First-principles data

crystal & symmetry & case & functional & remark & cleavage energy [J/m²] \\
\hline
BiSb$_{2}$GaTe$_{6}$ & Cm, no. 8 & isolated sheet, 2 layers & rVV10 & - & 0.44 \\
AuInTe$_{2}$ & Pccm, no. 49 & isolated sheet, 1 layer & r2SCAN+D3(BJ) & - & 0.33 \\
HfVSe4 & P21/m & sheet, 2 layers & r2SCAN+D3(BJ) & - & 0.40 \\
RhPCl$_{2}$ & P3m1, no. 156 & isolated sheet, 2 layers & r2SCAN+D3(BJ) & - & 0.33 \\
PdNb$_{2}$S$_{3}$Se$_{3}$ & Cm, no. 8 & isolated sheet, 1 layer & r2SCAN+D3(BJ) & - & 0.44 \\
NaH$_{2}$I & P2$_{1}$/m, no. 11 & isolated sheet, 3 layers & HSE06+D3 & - & 0.09 \\
W$_{2}$Se$_{3}$Te & P2/m, no. 10 & isolated sheet, 2 layers & r2SCAN+D3(BJ)-ATM & - & 0.34 \\
VSn$_{2}$Se$_{6}$ & R$\bar{3}$, no. 148 & isolated sheet, 2 layers & r2SCAN+D3(BJ) & doubtful & 0.22 \\
CoTeI & C2/m, no. 12 & isolated sheet, 1 layer & rVV10 & - & 0.38 \\
RhGaSe$_{3}$ & P2$_{1}$/m, no. 11 & isolated sheet, 1 layer & r2SCAN+D3(BJ) & doubtful: differences from other cells or methods may come from unequal k-meshes, smearings or other settings & 0.34 \\
CaMgSbI & R$\bar{3}$m, no. 166 & isolated sheet, 2 layers & MACE-MPA-0+D3(BJ) (machine-learned potential) & - & 0.17 \\
TiMnS$_{4}$ & P2/m, no. 10 & isolated sheet, 1 layer & r2SCAN+rVV10 & - & 0.30 \\